{"formula": "vanadium(IV) selenide", "sg": "C2/m", "xc": "r2SCAN+rVV10", "spontaneous magnetization [T]": 0.21, "DOS spin polarization at EF [%]": 81}